Computed values

With PW6B95-D3(BJ)//ωB97X-D3(BJ), we obtain for the gas-phase reaction Hf(CH3O)3Cp + SiF(OH)(OSiH3)2 → Hf(OSiF(OSiH3)2)(CH3O)2Cp + CH3OH (second reactant: a molecular model of a silanol beside a fluoride; surface modeled: silica) (remark: not checked against measurements) an enthalpy change from reactants to products at 298 K of -43.6 kJ mol⁻¹.

Calculations on the gas-phase reaction HN(CH3)2 + Si(OH)(OSiH3)3 → H2O + Si(OSiH3)3(N(CH3)2) (second reactant: a molecular model of a lone silanol; surface modeled: silica) with PW6B95-D3(BJ)//ωB97X-D3(BJ) (remark: not checked against measurements) yield an enthalpy change from reactants to products at 298 K of 39.4 kJ mol⁻¹.